1. Mg2Cd3Te5 (100) surface (space group I-4m2, tetragonal), 9.2 Å thick layer: DFT (r2SCAN) conduction band minimum below the vacuum level 3.53 eV
2. YbNiC2 (010) surface (space group Amm2, orthorhombic), 4.5 Å thick layer: DFT (PBEsol) (remark: 4f levels left out) conduction band minimum below the vacuum level 3.86 eV
3. CsMnBr3 (10-10) surface (space group P63/mmc, hexagonal), 13.1 Å thick layer: HISS (remark: not the ground state) conduction band minimum below the vacuum level 1.54 eV
4. LiO (001) surface (space group Pnma, orthorhombic), 12.3 Å thick layer: DFT (r2SCAN) conduction band minimum below the vacuum level 2.05 eV
5. RaS2 (010) surface (space group C2/c, monoclinic), 4.8 Å thick layer: HSE12s conduction band minimum below the vacuum level 2.76 eV
6. CaHI, strontium incorporated on the calcium sublattice (Sr_Ca) in a sheet, with 25% strontium: MGGAC conduction band minimum below the vacuum level 2.43 eV
7. cryolite-type Na3ScF6 (001) surface, 4.1 Å thick layer: HISS conduction band minimum below the vacuum level 0.89 eV
8. KIrS2 (space group R-3m), (11-20) surface, 9.3 Å film: hybrid DFT (HSE06) conduction band minimum below the vacuum level 2.79 eV